Simulation summary

When monoclinic PbSnGe2Se4 (Pm) is calculated with DFT-LDA, the enthalpy of formation is -0.33 eV/atom.
We ran GGA-PBEsol on a Sn-for-Sb substitution (next to 3 Al and 1 In) in rhombohedral AlInSb2 (R3m) (1 of 14 replaced) and found that its substitution energy E_sub is 0.82 eV.
We ran MACE-MPA-0 (machine-learned potential) on orthorhombic SiCO4 (C2221) and found that its average volume per atom is 10.6 A^3/atom.
When a Ge-for-Al substitution in 413 MAX phase AlTi4N3 (dopant: Ge, 16.7%) is calculated with GGA-PBE, the lattice parameter a is 2.994 Å, the cell parameter along the c axis is 23.40 Å, the average distance from the dopant site to its 12 nearest neighbors is 2.895 Å and the atomic volume change ΔΩ/Ω0 is -0.307 %.
When a neutral Y vacancy (site 2 of 2) in Y2TaNbO8 (C2) (24-atom cell, from the pure elements) is calculated with MACE-MPA-0+D3(BJ) (machine-learned potential), the defect formation enthalpy ΔHf is 13.33 eV.
We ran GGA-PBEsol on the (110) surface of marcasite FeTe2 (Pnnm) (11.9 Å film) (remark: doubtful) and found that its DOS near EF (about ±0.2 eV) is 0.852 states/eV per atom.
When Na substituting for Ag in delafossite LuAgO2 (R-3m) (1 in 7) is calculated with GGA-PBEsol, the lattice parameter a is 3.394 Å, the cell parameter along the c axis is 18.61 Å, the average distance from the dopant site to its 2 nearest neighbors is 2.152 Å and the atomic volume change ΔΩ/Ω0 is 0.397 %.
When a Sn-for-In substitution in CuPt-ordered GaInSb2 (R3m) (dopant: Sn, 25%) is calculated with DFT-LDA, the lattice parameter a is 4.423 Å, the cell parameter along the c axis is 21.86 Å, the average distance from the dopant site to its 4 nearest neighbors is 2.818 Å and the atomic volume change ΔΩ/Ω0 is 1.592 %.
We ran GGA-PBE on a (0001)-oriented surface of α-quartz SiO2 (film 9.1 angstroms in thickness) and found that its E_vac − E_VBM is 8.36 eV. In the lab, SiO2 (amorphous) shows an ionisation energy of 9.4 eV.
When monoclinic GaAl3In2Sb2As4 (C2) is calculated with r²SCAN, the enthalpy of formation is -0.38 eV/atom.
When trigonal InGa2As2Bi (P3m1) is calculated with DFT-LDA (remark: doubtful), the DOS near EF (about ±0.4 eV) is 0.184 states/eV per atom.
When an atomically thin sheet of VF4 is calculated with HSE, the E_vac − E_VBM is 10.03 eV.